Computed values

When In ad-cluster of 4 atoms on Rh(111) (lowest-energy flat-lying configuration) is calculated with DFT-PBEsol, the closest In···In contact within the cluster is 3.07 Å, the distance to the nearest surface Rh atom is 2.64 Å, the total Bader charge of the cluster is 1.40 e, the Σm_Hirshfeld over the cluster atoms (spin only) is 0.0 μ_B and the adhesion energy relative to the free cluster frozen in its supported geometry (positive = bound) is 9.77 eV.
When In_5 adsorbed on TMS-functionalized α-cristobalite SiO2(101) (2.4 O-TMS and 2.4 OH groups per nm²) (most stable 3D or vertical isomer) is calculated with r2SCAN+rVV10 (remark: may include a change of the surface itself; an atom lies within the surface), the closest In···In contact within the cluster is 2.84 Å, the distance to the nearest surface O atom is 2.53 Å, the total Bader charge of the cluster is 0.32 e, the Σm_Hirshfeld over the cluster atoms (spin only) is 0.9 μ_B and the adhesion energy relative to the free cluster frozen in its supported geometry (positive = bound) is 1.18 eV.
When In_3/RuO2(110) (clean surface) (most stable 3D or vertical isomer) is calculated with DFT-PBEsol (remark: the slab's magnetism may be an artefact), the closest In···In contact within the cluster is 2.99 Å, the distance to the nearest surface O atom is 2.22 Å, the total Bader charge of the cluster is 1.88 e, the Σm_Hirshfeld over the cluster atoms (spin only) is 0.0 μ_B and the adhesion energy relative to the free cluster frozen in its supported geometry (positive = bound) is 4.96 eV.
We ran r2SCAN+rVV10 on a 2-atom In cluster on bare Ge(100), with buckled dimers (p(2×2)) (lowest flat-lying form) (remark: may include a change of the surface itself) and found that its closest In···In contact within the cluster is 2.92 Å, its distance to the nearest surface Ge atom is 2.70 Å, its total Bader charge of the cluster is 0.69 e, its Σm_Hirshfeld over the cluster atoms (spin only) is 0.0 μ_B and its adhesion energy relative to the free cluster frozen in its supported geometry (positive = bound) is 4.33 eV.